Simulation summary

1. diamond cubic Si, substitutional tin next to substitutional indium, charge 0, spin 1/2, about C3v symmetry, nucleus: Si with 4 Si at 2.34 to 2.36 Å, 7.87 Å from the atom with the most spin, mean of 3 alike: r²SCAN on HSE06 geometries (remark: the isotropic part lacks core polarization) isotropic hyperfine constant a(²⁹Si) -6.58 MHz, ²⁹Si anisotropic HFCC A_aniso (A∥ = A_iso + 2A_aniso) -1.87 MHz
2. β-Si3N4 in P63/m, Ti on Si's site next to a vacancy of N, charge 0, spin 1/2, on the N site with 3 Si at a mean 1.73 Å, about Cs symmetry, nucleus: Si with 3 N at 1.73 to 1.77 Å, 2.66 Å from the atom with the most spin: DFT-HSE06 (remark: the isotropic part lacks core polarization) isotropic hyperfine constant a(²⁹Si) -115 MHz, ²⁹Si anisotropic HFCC A_aniso (A∥ = A_iso + 2A_aniso) -11.5 MHz
3. α-quartz SiO2 in P3221, silicon vacancy defect next to an arsenic atom occupying a silicon lattice site, charge 0, spin 1/2, about C1 symmetry, nucleus: Si with 4 O at 1.60 to 1.61 Å, 4.13 Å from the atom with the most spin: r²SCAN on HSE06 geometries (remark: the isotropic part lacks core polarization) isotropic hyperfine constant a(²⁹Si) -0.77 MHz, ²⁹Si anisotropic HFCC A_aniso (A∥ = A_iso + 2A_aniso) -0.26 MHz
4. 4H-SiC, magnesium atom occupying a silicon lattice site, 4H polytype, charge -1, spin 1/2, on the quasi-cubic site of Si, about Cs symmetry, nucleus: Si with 4 C at 1.85 to 1.89 Å, 1.85 Å from the atom with the most spin, mean of 2 alike: r²SCAN on HSE06 geometries (remark: the isotropic part lacks core polarization) isotropic hyperfine constant a(²⁹Si) 25.4 MHz, ²⁹Si anisotropic HFCC A_aniso (A∥ = A_iso + 2A_aniso) 0.74 MHz